CuMg6ZnO8 (copper magnesium zinc oxide) (space group No. 123) by r2SCAN meta-GGA → slope of ln(magnetic moment) vs. ln(volume) 0.28, bulk modulus B 174 GPa
intermetallic Ti4Pd5Al (space group No. 47) by r2SCAN meta-GGA → slope of ln(magnetic moment) vs. ln(volume) 1.25, bulk modulus B 162 GPa
intermetallic Ba2Sr2Mg (space group No. 139) by r2SCAN meta-GGA → slope of ln(magnetic moment) vs. ln(volume) 1.61, bulk modulus B 12.1 GPa
In2Rh2O7 (indium rhodium oxide) (space group No. 227) by r2SCAN meta-GGA → slope of ln(magnetic moment) vs. ln(volume) 0.06, bulk modulus B 215 GPa
intermetallic Ti4FeIr3 (space group No. 139) by r2SCAN meta-GGA → slope of ln(magnetic moment) vs. ln(volume) 1.81, bulk modulus B 217 GPa
GdRh2B2C (space group No. 139) by r2SCAN meta-GGA → slope of ln(magnetic moment) vs. ln(volume) 0.04, bulk modulus B 211 GPa
Y2GaAl2 (space group C2/m) by r2SCAN meta-GGA → slope of ln(magnetic moment) vs. ln(volume) 0.36, bulk modulus B 74.5 GPa
intermetallic Ti3CoNi2 (space group No. 164) by r2SCAN meta-GGA → slope of ln(magnetic moment) vs. ln(volume) 2.81, bulk modulus B 158 GPa
GdBiO3 (gadolinium bismuth oxide) (space group No. 8) by r2SCAN meta-GGA → slope of ln(magnetic moment) vs. ln(volume) 0.01, bulk modulus B 59.7 GPa
Ni3S (nickel sulfide) (space group No. 12) by r2SCAN meta-GGA → slope of ln(magnetic moment) vs. ln(volume) 4.30, bulk modulus B 150 GPa
intermetallic Ti2CrNi (space group No. 123) by r2SCAN meta-GGA → slope of ln(magnetic moment) vs. ln(volume) 5.23, bulk modulus B 138 GPa
intermetallic V2MnRu5 (space group No. 139) by r2SCAN meta-GGA → slope of ln(magnetic moment) vs. ln(volume) 5.49, bulk modulus B 244 GPa
intermetallic Ti2TaIr (space group No. 131) by r2SCAN meta-GGA → slope of ln(magnetic moment) vs. ln(volume) 1.86, bulk modulus B 204 GPa
ScNb2O6 (scandium niobium oxide) (space group No. 14) by r2SCAN meta-GGA → slope of ln(magnetic moment) vs. ln(volume) 1.13, bulk modulus B 205 GPa
intermetallic NiPt3 (space group No. 62) by r2SCAN meta-GGA → slope of ln(magnetic moment) vs. ln(volume) 0.62, bulk modulus B 230 GPa
Ba3Cu2O6 (barium copper oxide) (space group No. 139) by r2SCAN meta-GGA → slope of ln(magnetic moment) vs. ln(volume) 0.56, bulk modulus B 99.6 GPa